Calculated properties

PBEsol on r²SCAN geometries gives the Li_Mo defect in dimolybdenum carbide [Pbcn, #60] (remark: not checked against measurements) a solution energy (against bulk Li and bulk Mo) of 0.91 eV.
PBEsol on r²SCAN geometries gives the Sc_W defect in tungsten [Pm-3n, #223] (the lowest of the inequivalent sites) (remark: not checked against measurements) a solution energy (against bulk Sc) of 0.59 eV.
optB86b-vdW on r²SCAN geometries gives the Mo_Al defect in Al3Ni2 [P-3m1, #164] (the lowest of the inequivalent sites) (remark: not checked against measurements) a solution energy (against bulk Mo and bulk Al) of 2.38 eV.
PBEsol on r²SCAN geometries gives Mn on B's site in ZrB2 [P6/mmm] (remark: not checked against measurements; may not be converged with the cell's size) a solution energy (against bulk Mn and bulk B) of 4.94 eV.
DFT (r2SCAN) gives amorphous Ta75Si25 with one added Re atom (relaxed from the largest voids, mean over sites) (remark: not checked against measurements; a learned potential made the glass) a solution energy (against bulk Re) of 1.06 eV.
DFT (r2SCAN) predicts that H trapped at a vacancy in Ta [P42/mnm] (the lowest of the inequivalent Ta sites, H next to 4 Ta, including the vacancy's formation, H taken from H2 gas) (remark: not checked against measurements) has a solution energy (without zero-point energy) of 2.32 eV and a solution energy (with zero-point energy) of 2.36 eV.
r²SCAN on r²SCAN+rVV10 geometries predicts that one N2 molecule in As2Se3 with an amorphous structure (at one cell's lowest site, centred 3.27 Å from the nearest atom of the undisturbed glass, closest contact N to Se 3.38 Å) (remark: not checked against measurements; a learned potential made the glass) has a solution energy (from the free gas, negative if bound) of 0.07 eV.
PBEsol on r²SCAN geometries gives interstitial Si in Hf [P63/mmc] (remark: not checked against measurements) a solution energy (against bulk Si) of 0.86 eV.
RPBE on r²SCAN geometries predicts that an extra K atom in amorphous Ru70Ta30 (relaxed from the largest voids, mean over sites) (remark: not checked against measurements; a learned potential made the glass) has a solution energy (against bulk K) of 5.27 eV.
DFT (r2SCAN) predicts that Mo on Al's site in ScAl [Pm-3m] (rich limits set by the pure elements or spontaneous vacancies, ignoring other compounds) (remark: not checked against measurements) has a solution energy (Sc-rich, Mo from bulk Mo) of -0.94 eV and a solution energy (Al-rich, Mo from bulk Mo) of 0.04 eV.
DFT (r2SCAN) gives O bound to the N vacancy in Ti2CN [I41/amd, #141] (O next to 6 Ti, including the vacancy's formation, O taken from O2 gas, removed N referred to the pure element) (remark: not checked against measurements) a solution energy (without zero-point energy) of -1.97 eV and a solution energy (with zero-point energy) of -1.95 eV.
PBEsol on r²SCAN geometries gives the Pd_Rh defect in rhodium aluminide [Pm-3m, #221] (rich limits set by the pure elements or spontaneous vacancies, ignoring other compounds) (remark: not checked against measurements) a solution energy (Rh-rich, Pd from bulk Pd) of 0.69 eV and a solution energy (Al-rich, Pd from bulk Pd) of -1.24 eV.
DFT (r2SCAN) predicts that B bound to the Si vacancy in vanadium disilicide [P6222, #180] (B next to 5 Si and 5 V, including the vacancy's formation, B taken from B2H6 with release of H2, removed Si referred to the pure element) (remark: not checked against measurements) has a solution energy (without zero-point energy) of 1.42 eV and a solution energy (with zero-point energy) of 1.04 eV.
RPBE on r²SCAN geometries gives the Ta_i defect in titanium disilicide [Cmcm, #63] (remark: not checked against measurements; it pushes an atom of Ti off its site) a solution energy (against bulk Ta) of 4.34 eV.
PBEsol on rescaled r²SCAN geometries predicts that S bound to the Rh vacancy in rhodium silicide [Pnma, #62] (S next to 4 Si and 1 Rh, including the vacancy's formation, S taken from H2S with release of H2, removed Rh referred to the pure element) (remark: not checked against measurements) has a solution energy (without zero-point energy) of 3.18 eV and a solution energy (with zero-point energy from r2SCAN) of 3.10 eV.
r²SCAN+rVV10 on rescaled r²SCAN geometries gives F bound to the B vacancy in tantalum diboride [P6/mmm, #191] (F next to 1 B, including the vacancy's formation, F taken from HF with release of H2, removed B referred to the pure element) (remark: not checked against measurements; the real crystal is probably full of vacancies, unlike this ideal one) a solution energy (without zero-point energy) of 3.60 eV and a solution energy (with zero-point energy from r2SCAN) of 3.57 eV.